Calculated properties

At the HSE06 level, V_{In}× (next to 4 In and 8 Sc) in Sc-Hf-In compound Sc₂HfIn₃ (P4/mmm) (supercell size: 24 atoms) shows a density of states within about 0.4 eV of the Fermi level of 0.643 states/eV per atom.
At the HSEsol level, Sn_{Si} (4-fold site) in Ce₂Si₇ (cerium silicide) (Cmmm) (site fraction 1/28) shows a density of states within about 0.4 eV of the Fermi level of 0.564 states/eV per atom.
According to optPBE-vdW, Zn_{Si} in YCuSi (yttrium copper silicide) (P6₃/mmc) (site fraction 1/8) has a density of states within about 0.4 eV of the Fermi level of 0.519 states/eV per atom.
At the PBEsol level, V_{La}× (site 1 of 2) in La₈Ge₅As (I4̄) (supercell size: 28 atoms) shows a density of states within about 0.4 eV of the Fermi level of 0.651 states/eV per atom.
According to PBEsol, Al_{Pd} (4-fold site) in palladium silicide (P31m) (site fraction 1/18) has a density of states within about 0.4 eV of the Fermi level of 0.192 states/eV per atom.
At the r2SCAN level, V_{W}× (4-fold site) in W₃RhB₃ (tungsten rhodium boride) (Cmcm) (supercell size: 42 atoms) shows a density of states within about 0.4 eV of the Fermi level of 0.386 states/eV per atom.
At the r2SCAN+SOC level, ScTiCu4GaAl (P4/mmm) shows a density of states within about 0.4 eV of the Fermi level of 0.294 states/eV per atom.
According to PBEsol, the Nb-Ru-Ir compound Nb₄Ru₅Ir (P1̄) has a density of states within about 0.4 eV of the Fermi level of 0.709 states/eV per atom.
At the r2SCAN level, Ca_{La} in La₂RhPt₃Si₄ (lanthanum rhodium platinum silicide) (C222) (site fraction 1/6) shows a density of states within about 0.4 eV of the Fermi level of 0.469 states/eV per atom.
At the r2SCAN level, corundum-type titanium(III) oxide shows a density of states within about 0.4 eV of the Fermi level of 0.532 states/eV per atom.
At the vdW-DF-C09 level, NbVCu₂Ge₄ (niobium vanadium copper germanide) (P4mm) shows a density of states within about 0.4 eV of the Fermi level of 0.323 states/eV per atom.
According to r2SCAN+D3(BJ)-ATM, Ca₆Ag₁₆N (calcium silver nitride) (Im3̄m) has a density of states within about 0.4 eV of the Fermi level of 0.353 states/eV per atom.
At the r2SCAN level, TiHf₂NbO₈ (titanium hafnium niobium oxide) (Pmm2) shows a density of states within about 0.4 eV of the Fermi level of 0.135 states/eV per atom.
According to r2SCAN, Ge_{Sn} in D019 Ti₃Sn (P6₃/mmc) (site fraction 1/6) has a density of states within about 0.4 eV of the Fermi level of 1.071 states/eV per atom.
According to HSE06, Pd_{Pb} in lead dioxide (Pnma) (site fraction 1/8) (remark: doubtful: the average over energy may be far from the value at the Fermi level itself, and can even change the other way) has a density of states within about 0.4 eV of the Fermi level of 0.011 states/eV per atom.
According to r2SCAN+SOC, the Ta-W compound Ta₃W₅ (Im3̄m) has a density of states within about 0.4 eV of the Fermi level of 0.538 states/eV per atom.
At the r2SCAN level, the Ta-Ti-Ru compound Ta₃Ti₂Ru₇ (P3̄m1) shows a density of states within about 0.4 eV of the Fermi level of 1.066 states/eV per atom.
According to MS1, Hᵢ× in Ti-Ru-Rh compound Ti₂RuRh (Fm3̄m) (supercell size: 32 atoms) has a density of states within about 0.4 eV of the Fermi level of 0.835 states/eV per atom.
According to TASK, V_{Co}× (next to 5 Ge and 8 Ni) in Co₂Ni₆SiGe₃ (Pm) (supercell size: 24 atoms) has a density of states within about 0.4 eV of the Fermi level of 0.505 states/eV per atom.
According to PBEsol, Be_{Mn} in Heusler MnFe₂Si (site fraction 1/8) has a density of states within about 0.4 eV of the Fermi level of 0.711 states/eV per atom, a spin polarisation near the Fermi level of 76.70 %, a net spin moment of the cell of 19 μB and a largest spin moment on one atom of 2.441 μB.
At the LDA level, BaSrPd2P2 (P-3m1) shows a density of states within about 0.4 eV of the Fermi level of 0.582 states/eV per atom.
At the r2SCAN level, Bᵢ× in Sr-Zn-In compound SrZn₂In (R3m) (supercell size: 32 atoms) shows a density of states within about 0.4 eV of the Fermi level of 0.436 states/eV per atom.
At the r2SCAN+SOC level, the La-Y-Au-Zn compound LaYAuZn (P4mm) shows a density of states within about 0.4 eV of the Fermi level of 0.786 states/eV per atom.
At the HSE06 level, In_{W} in orthorhombic tungsten phosphide (site fraction 1/16) shows a density of states within about 0.4 eV of the Fermi level of 0.332 states/eV per atom.